* Im-3m Mo(110) on P42/mnm CoF2(110), fit 4: r2SCAN+rVV10 (remark: this method failed a lab check: work of separation) work of interfacial separation 1.35 J m⁻²
* cubic HfW<sub>2</sub>(100) deposited on cubic thorium mononitride (100): r2SCAN+rVV10 work of interfacial separation 3.39 J m⁻², shortest nearest-neighbour distance across the interface 2.12 Å, work function difference (HfW<sub>2</sub> minus ThN) 1.81 eV
* P4/nmm Ta2Se(001) on P-4m2 HgCdTe2(001) [zincblende (100)]: r2SCAN+rVV10 (remark: this method failed a lab check: work of separation) work of interfacial separation 0.367 J m⁻²
* fcc silver(110) deposited on hexagonal Hf<sub>5</sub>Al<sub>3</sub>N(0001), coincidence cell 3: r2SCAN+rVV10 work of interfacial separation 2.96 J m⁻², shortest nearest-neighbour distance across the interface 2.42 Å, work function difference (Ag minus Hf<sub>5</sub>Al<sub>3</sub>N) 1.09 eV